bare, unpassivated (110) NiAl, N atom (bonded to 3 H, and to Al of the surface) of intact adsorbed NH3, coverage 1.08 per nm²
functional: RPBE ΔSCF on r²SCAN+rVV10 geometries
remark: its lab check passed, but had no case like this
N 1s BE (vs. EF, one-point calibration to experiment): 400.55 eV

the product complex of the gas-phase protolysis RhCp(CO)2 + HCl → RhCl(CO)2 + CpH, singlet
functional: r²SCAN-D4//ωB97X-D3(BJ)
remark: not checked against measurements
enthalpy at 298 K with respect to the infinitely separated reactants: -21.3 kJ mol⁻¹

SrHgSn (P63mc), r2SCAN structure
functional: LAK + Boltzmann transport with a constant relaxation time
remark: the same calculation in r2SCAN missed its lab check on Hall coefficients for a constant mean free path; its Fermi surface is small, so slight doping could change this greatly
ordinary Hall coefficient for B ∥ a and ωcτ ≪ 1 at 295 K (RH < 0 for electrons): -11.7 ×10⁻¹⁰ m³/C
low-field ordinary Hall coefficient RH at 295 K for B ∥ c: -274 ×10⁻¹⁰ m³/C
orientationally averaged weak-field ordinary Hall coefficient at 295 K: -99.3 ×10⁻¹⁰ m³/C

p(2×2)-O/Ir(111) (0.25 ML, fcc hollow), Cl atom (bonded to Ir of the surface) of reacted Si2Cl6 (split into Cl2Si (on Ir and O), Cl3OSi (with O from the slab, on Ir) and Cl (on Ir)), coverage 0.98 per nm²
functional: r²SCAN on r²SCAN+rVV10 geometries
remark: other products may be lower
ground-state Bader charge of Cl: -0.41 e
Bader charge of Cl with the core hole (hole charge included): 0.05 e
Bader electron gain ΔN of the adsorbate in response to core ionization (overestimates the transferred charge): 0.64

4H-SiC (P63mc), Hg on Si's site, on the hexagonal site of Si, net spin 1 μB at charge -1 and 0 μB at charge -2
functional: DFT-HSE06
remark: such barriers missed their lab check, and real ones can be far lower
ΔEb for electron capture, q = -1 (classical, from potential energy curves along the configuration coordinate): 1.23 eV
Marcus electron-capture barrier, q = -1: 1.47 eV
hole capture barrier from Marcus theory (initial charge state -2): 1.36 eV

C11b MoSi2(110) / one sheet of graphene / C11b MoSi2(110) junction, listed from the bottom up, matched at 4:13:4 surface cells, strained by up to 1.1%, each crystal's close-packed rows turned from the last one's by 16° then 16°, taking the sheet's zigzag rows
functional: LAK + Landauer transport
remark: the same calculation in r2SCAN missed its lab check on sharp joins of pure metals; an idealized interface; sensitive to the cell, as the crystal has few channels
specific resistance (resistance × area): 16.6 fΩ m²
average probability of electron reflection: 64.0 %
Landauer conductance per unit area: 0.03846 ×10¹⁵ S/m²

unsupported 3-cation-layer (111) slab cleaved from ferroelectric o-HfO2 (Pca21), polar axis c, 1×2 cell, with 1 × (O²⁻ added on the positive face and O²⁻ taken off on the negative face) per 90 Å² cell
functional: r²SCAN+rVV10
remark: not checked against measurements
relative change in interlayer spacing from the bulk value for cation layers 1 and 2 (layer 1 at the positive face of the polarisation): 0.6 %
relative change in interlayer spacing from the bulk value for cation layers 2 and 3 (layer 1 at the positive face of the polarisation): -0.3 %

reaction SiCl* + H* → HCl* + Si* on Si-terminated tetragonal MoSi2(112) precovered with 7.3 Si per nm², 1.24 nm² cell
functional: r²SCAN+rVV10//rev-vdW-DF2
remark: the same calculation in rev-vdW-DF2 missed its lab check on clean surfaces' barriers; the surface itself rearranges; the layer rearranges into a lower form than its reference; the barrier may be too high, as the path starts above the reactants' lowest state; the search may have missed a lower arrangement of the layer
activation barrier from reactants adsorbed at infinite separation: 2.29 eV
reverse activation barrier from the separately adsorbed products: 0.66 eV

wet-etch step in which aqueous OH⁻ cleaves SiHF2-H at the Si-H bond, 3 further explicit waters, etchant at 1 mol/L, an alternative to the lowest path found, associative path
functional: r²SCAN-D4/SMD//B3LYP-D4
remark: this method missed its lab check; rough, as a constrained structure stands in for a saddle
Gibbs free energy of activation ΔG‡ at 25 °C for the greatest climb from the reactants or any previously reached minimum: 62.8 kJ mol⁻¹

Cl on O's site in amorphous InGaZnO4 (cooled at 3 K/ps), at an O site originally bonded to Ga at 1.84 Å, In at 2.06 Å, In at 2.12 Å, Fermi level at the conduction band minimum, against ½Cl2 and ½O2
functional: DFT-r2SCAN
remark: a learned potential made the glass; not checked against measurements; one site in one model
formation energy in charge state +1: 2.09 eV

Pt(111) slab with a single Ta-for-Pt substitution at 2.3 Å depth
functional: rev-vdW-DF2
remark: this method missed its lab check on pure metals
Ta-for-Pt substitution energy vs. solid tantalum and platinum: -3.93 eV
segregation energy ΔE_seg referenced to a like site 4.6 Å beneath the surface (negative values favour this site): -0.31 eV

the gas-phase reaction ZrCp2(NMe2)2 → ZrCp2(NMe2) + NMe2
functional: a collision-limit estimate on PBE0-D3(BJ)
remark: not checked against measurements
upper-limit estimate of log10(k∞ / s⁻¹) at T = 200 °C: -9.5
upper-limit estimate of log10(k∞ / s⁻¹) at T = 300 °C: -4.4
upper-limit estimate of log10(k∞ / s⁻¹) at T = 400 °C: -0.8

bare TiN(100), C atom (bonded to 3 C and Ru; one of 2 alike) of intact adsorbed tricarbonyl(2,3-dimethylbutadiene)ruthenium, coverage 0.86 per nm²
functional: r²SCAN+rVV10
shortest C–C bond: 1.43 Å
longest C–C bond length: 1.50 Å
internuclear distance of the carbon-ruthenium bond: 2.23 Å
height z (z = 0 at the top heavy atom of the adsorbate-free surface): 4.5 Å

pair of neutral Ba and Re atoms in vacuum, lowest electronic state found, head-on collision, by centre-of-mass energy
functional: scalar-relativistic PBE0
remark: not checked against measurements
distance of closest approach at 300 eV: 1.015 Å
distance of closest approach at 1000 eV: 0.762 Å
distance of closest approach at 3000 eV: 0.562 Å

gaseous Ga(SH)3⁺, doublet, cation of: tris(sulfanyl)gallium
functional: ωB97X-D3(BJ)
charge on the Ga atom from Hirshfeld population analysis (HPA): 0.53 e
least positive Hirshfeld charge on one sulfanyl ligand: 0.08 e
most positive Hirshfeld charge on one sulfanyl ligand: 0.19 e
spin population (Hirshfeld) of the gallium atom: 0.01
lowest Hirshfeld spin population on one sulfanyl ligand: 0.00
highest Hirshfeld spin population on one sulfanyl ligand: 0.48

Σ75 (7-51)[11-2] symmetric tilt grain boundary in diamond-cubic Si
functional: DFT-PBEsol
remark: from thin grains and few k-points, so it can be tenths of an eV off
highest occupied level relative to the bulk valence band maximum: -0.07 eV
lowest unoccupied level relative to the bulk CBM: 0.17 eV